When NbRuPtCu in Pmmm, orthorhombic is calculated with PBEsol, the theoretical bandgap is 0.00 eV.

When ZrAu4 in I4/m, tetragonal (using the TiAu4 cell parameters) is calculated with HISS, the density of electronic states g(E) within roughly 0.2 eV on either side of the Fermi level is 0.160 states/eV per atom.